First-principles data

Compound, Space group, System, Theory, Result
Ir3Co, "C2/m, no. 12", "substitutional platinum on the iridium site (Pt_Ir) (next to 3 Co and 9 Ir), sublattice concentration 1/27", PBEsol, substitutional energy 0.04 eV
Ti6Ru5Ir, "Immm, no. 71", -, r2SCAN+rVV10, electronic density of states near the Fermi level (within about 0.4 eV) 0.421 states/eV per atom
Rb3AuI2, I4/mmm, "(100) surface, 7.6 Å film", SOGGA, theoretical minimum direct band gap 2.624 eV
TaNbC2, I41/amd, "(101) surface, 4.0 Å film", r²SCAN, E_surf 2.38 J m-2
(110) Hf5Mn4Ru surface, "P4/mmm, no. 123", 6.7-Å-thick slab, HSE06, total magnetic moment per atom 1.11 μB/atom
α-NiMoO4, -, "substitutional titanium on the molybdenum site (Ti_Mo) (site 1 of 2), sublattice concentration 1/4", PBEsol, substitutional energy -0.86 eV
(0001) alpha-Co surface, "P63/mmc, no. 194", 6.0-Å-thick slab, PBEsol+SOC, total magnetic moment per atom 1.62 μB/atom
(101) Ti2Cr surface, "I4/mmm, no. 139", 14.5-Å-thick slab, BLYP, electronic density of states near the Fermi level (within about 0.2 eV) 1.678 states/eV per atom